Calculated properties

monoclinic ZrO2 (P2_1/c), defect pair of a fluorine interstitial defect and niobium at the zirconium position, charge -1, spin 1/2, about C1 symmetry, nucleus: Zr with 7 O at 2.06 to 2.24 Å, 3.42 Å from the atom with the most spin
functional: hybrid DFT (HSE06)
remark: hardly checked against measurements for such a metal; the isotropic part is numerically unsure by about 3 MHz; the isotropic part lacks core polarization
principal ⁹¹Zr hyperfine value (smallest in size): -6.87 MHz
principal ⁹¹Zr hyperfine value (middle in size): -8.00 MHz
principal ⁹¹Zr hyperfine value (largest in size): -8.48 MHz

HfZrO4 (Pc), defect pair of a vacancy on the oxygen sublattice and gallium at the hafnium position, polar orthorhombic phase, Hf and Zr in alternate (001) planes, charge -2, spin 1/2, on the O site with 2 Hf and 1 Zr at a mean 2.11 Å, about C1 symmetry, nucleus: Zr with 7 O at 2.04 to 2.25 Å, 3.52 Å from the atom with the most spin
functional: hybrid DFT (HSE06)
remark: hardly checked against measurements for such a metal; much of the isotropic part may be the PAW potential's error; the isotropic part is numerically unsure by about 3 MHz; the orbital term is left out, and may be large; the isotropic part lacks core polarization
principal ⁹¹Zr hyperfine value (smallest in size): -8.37 MHz
principal ⁹¹Zr hyperfine value (middle in size): -9.74 MHz
principal ⁹¹Zr hyperfine value (largest in size): -11.4 MHz